{"formula": "Ga3InS4", "sg": "P3m1, trigonal", "case": "iodine at the sulfur position (site 3 of 4), 1/16 substitution", "xc": "rev-vdW-DF2", "remark": "doubtful", "substitution energy [eV]": 1.39}
{"formula": "zinc-blende InP", "sg": "F-43m", "case": "Ge substituting for In, 1 in 27", "xc": "RPBE", "remark": "doubtful: it includes the strain energy of another functional's geometry", "substitution energy [eV]": 1.01}